rhombohedral Ta2VMoO6 (R3, no. 146) / r2SCAN+rVV10 (remark: doubtful: it includes the strain energy of another functional's geometry) / mixing enthalpy with respect to R3 V3MoO6 and R3 Ta3MoO6 -118.8 meV atom⁻¹